{"compound": "chalcopyrite CuGaTe2", "system": "germanium incorporated on the gallium sublattice, 1 in every 8 substituted", "method": "SOGGA11", "substitutional energy [eV]": 1.31}
{"compound": "Y4Ru3In", "space_group": "P4/mmm, No. 123", "system": "germanium incorporated on the indium sublattice, 1 in every 4 substituted", "method": "GGA-PBEsol", "substitutional energy [eV]": -0.58}